Calculated properties

C_Si–H complex near the interface between SiO₂ and the polar faces of 4H-SiC, 4H-SiC(0001) Si-face/SiO₂, interface no. 1, 0.8 Å on the semiconductor side; HISS (remark: one site in one model; the passivant doesn't stay bonded at the defect; the same calculation in HSE06 missed its lab check); Fermi level above the 4H-SiC VBM at which charge states +1 and 0 have equal formation energy 1.77 eV; Fermi level above the 4H-SiC VBM at which charge states 0 and -1 have equal formation energy 2.28 eV